Calculated properties

Ti(CH3CH(CH3)O) adsorbed on Si/Ti-terminated C54-TiSi2(131) (axes a < b < c)
functional: RPBE//rev-vdW-DF2
remark: the same calculation in rev-vdW-DF2 missed its lab check
formation energy (against Ti(s), CH4(g), H2O(g) and H2(g)): 1.06 eV

bare, unpassivated (110) RuAl, C atom (bonded to H and 2 C, and to Ru of the surface) of intact adsorbed acetylacetone (enol), surface coverage 1.00 nm⁻²
functional: RPBE ΔSCF on r2SCAN+rVV10 geometries
remark: its lab check passed, but had no case like this
core-level C 1s binding energy (from the Fermi level, calibrated to one measured line): 284.30 eV

the gas-phase dissociative ionization e⁻ + AlMe2(NEtMe) → AlMe2 + NEtMe⁺ (rearranged) + 2 e⁻
functional: PBE0-D3(BJ)//ωB97X-D3(BJ)
remark: not checked against measurements
thermochemical threshold energy at 0 K: 9.09 eV

F-substituted β-Si3N4(0001) (6.0 F/nm² and 6.0 NH/nm² before substitution, 4.0 N/nm² removed, 3 F added per N removed), surface area of 1.50 nm² per cell
functional: RPBE//r2SCAN+rVV10
remark: a rebuilt layer, which a real surface needn't reach
shift of the vacuum level from the unmodified surface (against the potential deep in the slab): 1.21 eV

O-loss channel forming RuOI2⁻ in DEA to gaseous RuO2I2
functional: B2GP-PLYP-D3(BJ)//ωB97X-D3(BJ)
remark: not checked against measurements
thermochemical threshold energy at 0 K: 1.74 eV

O vacancy with added F near the interface of SiO2 on Si0.75Ge0.25(001) strained to Si, a-SiO2 side of interface 1, d = 1.8 Å
functional: DFT-r2SCAN
remark: one site in one model; not checked against measurements
binding energy (positive if bound) relative to interstitial F 5.3 Å into the amorphous SiO2 (Fermi level at mid-gap of Si0.75Ge0.25): 1.02 eV
binding energy (positive if bound) relative to interstitial F 5.3 Å into the amorphous SiO2 (Fermi level at the CBM of Si0.75Ge0.25): 0.78 eV

gaseous NI, name: nitrogen monoiodide
functional: CCSD(T)//ωB97X-D3(BJ)
remark: not checked against measurements
vertical ionization energy: 9.69 eV
adiabatic ionization energy: 9.62 eV
vertical electron affinity: 1.03 eV
adiabatic electron affinity (the anion is in loosely held pieces): 1.47 eV
anion vertical detachment energy (the anion is in loosely held pieces): 2.87 eV

B1 magnesium monoxide, Cl on the O site, net charge +1 e
functional: DFT-r2SCAN
remark: such values missed their lab check, which had only other elements; the frozen core may make Mg's shifts 10 to 20% too large
initial-state Mg 2p binding-energy shift from the perfect crystal (mean over 6 atoms 2.3 Å from the defect's centre): 0.75 eV

Σ11 (110)/(-7 -7 12)[1-10] asymmetric tilt grain boundary in bcc W
functional: LAK + Landauer transport
remark: the same calculation in r2SCAN missed its lab check
specific resistance: 2.68 fΩ m²
mean electron reflection probability (incident from the (110) grain): 64.8 %
mean electron reflection probability (incident from the (-7 -7 12) grain): 66.4 %
Landauer conductance per area: 0.2451 ×10¹⁵ S/m²

bis(hexafluoroacetylacetonato)palladium adsorbed on bare Cu(111), molecular adsorbate, areal density 0.67 nm⁻²
functional: rev-vdW-DF2
shortest bond from adsorbate C to surface Cu: 2.13 Å

amorphous In-Ga mixed oxide with a molar In-to-Ga ratio of 3:1, O atom (bonded to 2 In and 1 Ga; 2.66 Å from the defect) at an O vacancy holding two H (charge +2; as one H on metal and a hydroxyl; the missing O was bonded to 2 In and 2 Ga; nearest metals Ga at 2.0 Å, In at 2.2 Å, Ga at 2.2 Å, In at 2.7 Å and Ga at 3.4 Å)
functional: LAK on r2SCAN geometries
remark: such values missed their lab check; a learned potential made the glass
quadrupole coupling C_Q of ¹⁷O: 3.76 MHz

the reaction CH3NH2* → CH3* + NH2* on Ni/Si-terminated NiSi(010) (axes b < a < c)
functional: r2SCAN+rVV10//rev-vdW-DF2
remark: not checked against measurements
reaction energy (each species adsorbed separately): -0.98 eV

amorphous phase of In-Ga-Zn-O with 1:1:2 cation stoichiometry, Zn atom (bonded to 4 O at 1.91 to 2.03 Å), sample 3, generated by quenching, no defect introduced
functional: LAK on r2SCAN geometries
remark: such values missed their lab check; a learned potential made the glass
quadrupole coupling C_Q of ⁶⁷Zn: 15.5 MHz

quartz (silicon(IV) oxide) (space group #154), interstitial Si, N↑ − N↓ equivalent to 0 μB at q = +4 and 1 μB at q = +3, higher-lying local minimum at q = +3
functional: DD-r2SCAN
remark: one charge is never the lowest (negative U); an unsure charge correction; one vibration describes it poorly; from an extrapolated curve; such values missed their lab check
Huang Rhys factor (charge +3, from the geometry of charge +4): 160

diamond cubic elemental silicon (space group #227), substitutional Se atom
functional: r2SCAN with HSE06 band edges
zero phonon line (electron capture at charge +2): 0.70 eV

bare Ru(0001), surface Ru atom (bonded to 9 Ru, and to F of the adsorbate; level with the adsorbate-free surface's top heavy atom; one of 2 alike) beside intact adsorbed SF4, coverage 0.99 per nm²
functional: PBEsol ΔSCF on r2SCAN+rVV10 geometries
remark: its lab check passed, but had no case like this; at best metastable, as a reacted form is lower
core-level Ru 3d5/2 binding energy (from the Fermi level, calibrated to one measured line): 279.83 eV
core-level Ru 3d5/2 binding-energy shift (relative to the substrate's own line): -0.17 eV